Simulation summary

According to r2SCAN+rVV10, rhombohedral Gd1 H1 O2 (#160) has a largest atomic magnetic moment of 6.84 μ_B, a volume magnetization μ0M of 0.00 T and an energy of the lowest non-ferromagnetic order relative to the ferromagnetic state of -4 meV per magnetic atom. According to GGA-PBE, trigonal B1 Be1 N1 O1 (#156) has a D_calc of 3.20 g/cm³, an energy relative to competing phases of 159 meV per atom and a cohesive energy per atom of 6.43 eV per atom. At the r2SCAN meta-GGA level, GdAu4In (F-43m) shows a mean atomic volume of 20.4 Å^3/atom. According to GGA-PBE, rhombohedral Gd2 Mg15 (#166) has a calculated electronic band gap of 0.00 eV. At the r2SCAN meta-GGA level, monoclinic O7 Sr2 V2 (#12) shows a shear modulus of 23 GPa and a modulus of elasticity of 61 GPa. According to r2SCAN+rVV10, orthorhombic Ca1 H2 O4 Si1 (#43) has an E_form of -2.48 eV per atom. At the GGA-PBEsol level, orthorhombic Li2 O4 Re1 (#64) shows a D_calc of 6.15 g/cm³ and a total DOS at the Fermi energy of 0.31 per eV per atom. According to r2SCAN+U+V, tetragonal F5 Mn1 Rb2 (#123) (element: Mn) has a mean Hubbard parameter U from r2SCAN linear-response calculations of 4.70 eV and an average metal–ligand intersite Hubbard V from linear response (r2SCAN) of 1.43 eV. At the HSE06 hybrid DFT level, monoclinic Au1 Li4 Na1 O4 (#12) shows a calculated direct band gap of 3.74 eV. At the r2SCAN+rVV10 level, tetragonal Au1 In1 Se2 (#115) shows a net spin moment of 0.00 Bohr magnetons per atom. At the r2SCAN meta-GGA level, tetragonal Ge1 Hg1 Te1 Zr1 (#129) shows an E_form of -0.66 eV per atom. According to r2SCAN+U, monoclinic Mn1 O6 Sr2 W1 (#14) has a net spin moment of 0.00 Bohr magnetons per atom. According to r2SCAN meta-GGA, monoclinic Ag2 B1 K1 S3 (#13) has a D_calc of 4.01 g/cm³, an energy relative to competing phases of 38 meV per atom and a cohesive energy per atom of 3.69 eV per atom. According to r2SCAN meta-GGA, orthorhombic Au4 Eu1 Si2 (#65) has an E_form of -0.46 eV per atom. According to GGA-PBE, orthorhombic B6 Os8 Y3 (#69) has a net spin moment of 0.00 Bohr magnetons per atom. According to r2SCAN meta-GGA, Rh2PbBi (P-6m2) has a D_calc of 12.42 g/cm³, a cohesive energy per atom of 4.17 eV per atom and a total DOS at the Fermi energy of 0.46 per eV per atom.